Within WC, PdAuAl2 (space group C2/m) is found to have a density of states N(E) averaged over approximately EF ± 0.4 eV of 0.328 states/eV per atom.
Si2CGe (space group Cm) was studied in r²SCAN, where its density of states N(E) averaged over approximately EF ± 0.4 eV equals 0.086 states/eV per atom.
Within HSE06, Sc4SiSe2S (space group Cmmm) is found to have a density of states N(E) averaged over approximately EF ± 0.4 eV of 0.321 states/eV per atom.
ScMn6Al2Ge4 (space group P-6m2) (ferromagnetic) was studied in PBEsol, where its density of states N(E) averaged over approximately EF ± 0.4 eV equals 0.791 states/eV per atom, its DOS spin polarization near EF equals 34.74 % and its largest atomic spin magnetic moment equals 1.694 μB.
Within r²SCAN, Nb4Ga2BC (space group P312) is found to have a density of states N(E) averaged over approximately EF ± 0.4 eV of 0.358 states/eV per atom.
TaPtSe4 (space group P2/m) was studied in MS-B86bl (remark: doubtful: the cell's symmetry or starting geometry may have kept it from a lower structure), where its density of states N(E) averaged over approximately EF ± 0.4 eV equals 0.473 states/eV per atom.
AgCr4MnSe8 (space group F-43m) (-2.4% biaxial strain parallel to (001)) was studied in PBEsol, where its density of states N(E) averaged over approximately EF ± 0.4 eV equals 0.272 states/eV per atom, its DOS spin polarization near EF equals 84.60 %, its largest atomic spin magnetic moment equals 3.971 μB, its E_strain equals 6.456 meV/atom and its ⟨σ∥⟩ (tension positive) equals -1.998 GPa.
Co9AgCu2 (space group P-1) was studied in mBEEF, where its density of states N(E) averaged over approximately EF ± 0.4 eV equals 0.685 states/eV per atom, its DOS spin polarization near EF equals -60.92 % and its largest atomic spin magnetic moment equals 1.881 μB.